{"compound": "MgCaLiNaBr6", "space_group": "R3, No. 146", "method": "sX-LDA", "remark": "doubtful: it includes the strain energy of another functional's geometry", "energy of mixing from Li2CaMgBr6 and Na2CaMgBr6 in the R3 structure [meV/atom]": 8.429}